Formula	Symmetry	System	Theory	Remark	Result
Sn3PtTe8	P-3m1	(10-10) surface, 3.7 Å film	GGA-PBEsol	-	density of states within about 0.2 eV of the Fermi level 0.266 states/eV per atom
(10-10)-oriented wurtzite MgTe surface	P63mc	15.8 Å thick film	GGA-PBEsol	-	electron affinity 3.48 eV
ScHO2	Cmc21	isolated sheet, 2 layers thick	HSE	-	ionization energy 6.33 eV
(11-20)-oriented TiNb2MoN4 surface	P-6m2	7.3 Å thick film	GGA-PBE	-	work function 3.66 eV
Na2MnCoAs2	P-4m2	-	GGA-PBE	doubtful	lattice constant a 3.963 Å; lattice constant c 7.095 Å
ordered Hf0.5Zr0.5S2	C2/m	isolated sheet, layer count 1	HSE	-	ionization energy 6.94 eV
rutile-type SiO2	-	neutral Si vacancy, supercell size: 24 atoms, chemical potential limit: O-rich	GGA-PBEsol	doubtful: it includes the strain energy of another functional's geometry	formation energy 5.66 eV
trirutile-type Li2TiF6	-	neutral F vacancy (site 1 of 2), calculated in a cell of 36 atoms	GGA-PBE	-	mean outward shift of the defect site's first shell of neighbours 0.288 Å; largest shift of a host atom 0.375 Å